Simulation summary

formula, case, functional, remark, wave number (harmonic) [cm-1]
α-cristobalite SiO2(101) surface with 4.9 single silanol groups per nm², "band of the antisymmetric Si-O stretch of O bonded to two Si (one mode per cell) at the reacting site before the step O-SiMe3* + HfCl4 → O-HfCl3* + SiMe3Cl (earlier: SiMe3(NMe2) binds at O-H and loses NMe2 as HNMe2), cell area 1.6 nm²", rev-vdW-DF2, such values missed their lab check in r2SCAN+rVV10, 1042